Simulation summary

formula  system  method  remark  result
amorphous In-Zn oxide (In:Zn = 1:3)  O atom (bonded to 1 In and 3 Zn at 1.94 to 2.20 Å), defect-free, quenched sample 5  r2SCAN with semicore states  such values missed their lab check; a learned potential made the glass  C_Q(¹⁷O) 2.44 MHz
non-crystalline In–Ga–Zn oxide with [In]:[Ga]:[Zn] = 4:1:1  O atom (bonded to 4 In; 3.88 Å from the defect) at interstitial H (charge -1; as H on metal; nearest metals In at 1.9 Å, In at 2.0 Å, In at 2.7 Å, In at 2.9 Å and In at 3.5 Å)  LAK on r2SCAN geometries  such values missed their lab check; a learned potential made the glass; usually not the lowest form at this charge; the sign means little, as η is near 1  C_Q(¹⁷O) 1.35 MHz
amorphous ternary oxide containing indium and zinc in a mole ratio of 5 to 1  O atom (bonded to 3 In at 2.08 to 2.12 Å), defect-free quenched configuration #6  LAK on r2SCAN geometries  such values missed their lab check; a learned potential made the glass  C_Q(¹⁷O) 3.66 MHz
a-Ga2O3  O atom (neighbours Ga at 1.85 Å (which has 5 O), Ga at 1.89 Å (5 O), Ga at 1.97 Å (4 O); 2.64 Å from the defect) at interstitial H (charge -1; as H on metal; nearest metals Ga at 1.6 Å, Ga at 2.5 Å, Ga at 3.0 Å, Ga at 3.2 Å and Ga at 3.3 Å)  r2SCAN meta-GGA  such values missed their lab check; a learned potential made the glass; usually not the lowest form at this charge; includes a lasting rearrangement of the glass  C_Q(¹⁷O) 5.07 MHz; EFG asymmetry parameter η 0.03
non-crystalline In–Ga–Zn oxide with [In]:[Ga]:[Zn] = 2:1:2  O atom (bonded to 1 In, 1 Ga and 2 Zn at 1.88 to 2.25 Å), defect-free quenched configuration #6  LAK on r2SCAN geometries  such values missed their lab check; a learned potential made the glass  C_Q(¹⁷O) 3.02 MHz
amorphous Ga-Zn oxide (Ga:Zn = 5:1)  O atom (bonded to 2 Ga and 1 Zn at 1.82 to 1.98 Å), defect-free, quenched sample 7  r2SCAN with semicore states  such values missed their lab check; a learned potential made the glass  C_Q(¹⁷O) 5.56 MHz
amorphous In-Ga-Zn oxide (In:Ga:Zn = 1:3:6)  O atom (bonded to 1 In, 1 Ga and 2 Zn; to 1 Ga and 2 Zn without the defect; 3.56 Å from the defect) at interstitial H (charge -1; as a hydroxyl; nearest metals Zn at 2.5 Å, Zn at 2.6 Å, In at 2.7 Å, In at 2.8 Å and In at 3.1 Å)  LAK on r2SCAN geometries  such values missed their lab check; a learned potential made the glass; metals trap two of the electrons, and in HSE06 such forms are almost never as stable as charge +1  C_Q(¹⁷O) 2.97 MHz
amorphous In2O3  O atom (bonded to 3 In at 2.11 to 2.13 Å), defect-free, quenched sample 6  r2SCAN with semicore states  such values missed their lab check; a learned potential made the glass  C_Q(¹⁷O) 4.49 MHz